| Formula | Symmetry | System | Theory | Solution energy of V on the W site [eV] | Enthalpy of solution of V substituting for W at the solubility limit [eV] | Relaxation volume of V on the W site [Å3] | V–vacancy binding energy for V on the W site [eV] |
|---|---|---|---|---|---|---|---|
| W | Im-3m | dilute V solute | r2SCAN | -0.52 | -0.08 | -2.5 | -0.18 |